Computed values

formula & space group & system & functional & remark & net moment [μB/atom] & experiment \\
\hline
CoNi7 & P-6m2 & - & DFT (r2SCAN) & - & 0.9 & - \\
FeRh4AuGa2 & P4/mmm & with the lattice vectors of FeRh4CuGa2 & DFT (PBEsol) & - & 0.6 & - \\
AuCo4NiSn2 & Amm2 & - & DFT (PBEsol) & - & 0.4 & - \\
Pd2Co3Ni2 & R3m & -1% (11-20) biaxial strain & DFT (PBEsol) & - & 1.0 & - \\
TaCo2 & Fd-3m & - & WC & - & 0.2 & - \\
L21 NbCo2Al & - & - & LAK & - & 0.5 & saturation moment per atom 0.338 μB (at 4.2 or 5 K) \\
IrNi5 & C2/m & uniaxial strain ∥ [001]: +1.6% & MS-PBEl & - & 0.7 & - \\
L21 CrCo2Ge & - & -4.5% (110) biaxial strain, out-of-plane dimension fixed & MS2 & - & 1.0 & - \\
LuMn6Se8 & Fm-3m & +2% [111] uniaxial strain, lateral dimensions fixed & hybrid DFT (HSE06) & not the ground state & 1.9 & - \\
K2BiRuO6 & Fm-3m & with the lattice vectors of K2NbRuO6 & MS2 & - & 0.3 & - \\
C4H16Cl4FeN2 & P21/c & - & DFT-LDA & - & 0.1 & - \\
YMn3Ga9 & C2/m & - & DFT (PBEsol) & doubtful: the run may have ended in a false, metastable or unconverged electronic or spin state & 0.3 & - \\
Ca2HfFeO6 & Fm-3m & - & HSE12 & - & 0.2 & - \\
Ru3Cu4Co & Amm2 & with the lattice vectors of Ru3Rh4Co & DFT (r2SCAN) & - & 0.9 & - \\
Ba3RuFe2O9 & P-3m1 & - & DFT (PBEsol) & - & 0.7 & - \\
GdCoGe3 & Pmn2_1 & - & DFT (PBEsol) & - & 1.4 & - \\